Simulation summary

Compound	Case	Method	Remark	NQCC C_Q for ²H [MHz]	Electric field gradient asymmetry parameter
amorphous InGaZnO4 (cooled at 3 K/ps)	H atom (of a hydroxyl; nearest O at 0.987 and 1.77 Å; its O has Ga at 2.00 Å (which has 5 O), In at 2.17 Å (6 O)) at interstitial H (charge -1; as a hydroxyl; nearest metals Ga at 2.4 Å, In at 2.5 Å, In at 2.8 Å, In at 3.2 Å and Zn at 3.3 Å)	LAK on r²SCAN geometries	such values missed their lab check, which had only other elements; a learned potential made the glass; it may ionize in a larger cell; metals trap two of the electrons, and in HSE06 such forms are almost never as stable as charge +1; includes a lasting rearrangement of the glass	0.223	0.11